First-principles data

| Crystal | Space group | System | lab value | Theory | Remark | Formation energy from the elements [eV per atom] |
|---|---|---|---|---|---|---|
| α-cristobalite SiO2 | - | - | formation enthalpy -909 kJ/mol (α-cristobalite, 298 K) | LDA | - | -3.14 |
| ordered In0.4Al0.6As | I-4m2 | - | - | SevenNet-l3i5 (machine-learned potential) | - | -0.38 |
| In2NAs | P3m1 | - | - | GGA-PBEsol | - | 0.14 |
| CoNiGe2 | Pmc2_1 | - | - | GGA-PBE | - | -0.28 |
| CoRhAl4 | R-3m | - | - | PET-OMat-S (machine-learned potential) | - | -0.49 |
| In2TeSe | R3m | sheet, 1 layer | - | PBE+D3 | doubtful: it includes the strain energy of another functional's geometry | -0.35 |
| Tl2ZnI2Cl2 | P21 | - | - | PW91 | doubtful: it includes the strain energy of another functional's geometry | -0.96 |
| SiGe4C3 | P-43m | - | - | SCAN | - | 0.59 |
| ordered Ba0.5Sr0.5ZrO3 | R3m | - | - | GGA-PBEsol | - | -3.37 |
| ordered Cd0.5Hg0.5Te | P3m1 | - | - | PET-MAD-S 1.6 (machine-learned potential) | - | -0.39 |
| Rb2CaSnCl5Br | Amm2 | - | - | PET-OMat-S (machine-learned potential) | - | -1.93 |
| alpha-ZrSi | Pnma | - | formation enthalpy -37 kcal/mol (FeB type, 298 K) | LDA | doubtful: it includes the strain energy of another functional's geometry | -1.02 |
| ordered GaTe0.25Se0.25S0.5 | - | atomically thin sheet | - | PET-OMAD-S (machine-learned potential) | - | -0.52 |
| WMoIrCo5 | Amm2 | - | - | vdW-DF-cx | doubtful: it includes the strain energy of another functional's geometry | -0.16 |
| La5Sn3Cl | P63/mcm | - | - | r2SCAN+rVV10 | doubtful: it includes the strain energy of another functional's geometry | -1.25 |
| CdZn4Se5 | I-4m2 | - | - | SevenNet-l3i5 (machine-learned potential) | - | -0.69 |
| NdMn6Si5Ge | P6mm | - | - | MACE-MPA-0 (machine-learned potential) | - | -0.39 |
| alpha-PbO2-type GeO2 | - | - | GeO2 (phase not stated): formation enthalpy -138.7 kcal/mol (crystalline) | GGA-PBEsol | - | -1.73 |
| ZrO2 | Pca21 | - | ZrO2 (monoclinic, P21/c): formation enthalpy -261.5 kcal/mol (298 K) | GGA-PBE | doubtful: it includes the strain energy of another functional's geometry | -3.43 |
| B1 HfC | - | - | formation enthalpy -219 kJ/mol, or -1.13 eV/atom (NaCl type) | GGA-PBEsol | - | -1.00 |
| PbSb2Te4 | R-3m | - | - | PET-OMat-S (machine-learned potential) | doubtful: it includes the strain energy of another functional's geometry | -0.20 |
| Mg6SiSnGe | Imm2 | - | - | PBEsol+D3 | - | -0.22 |
| Ga6P3SbAs2 | C2 | - | - | PET-OMAD-S (machine-learned potential) | - | -0.30 |
| Be3Y2As4 | P-6m2 | - | - | WC | - | -0.50 |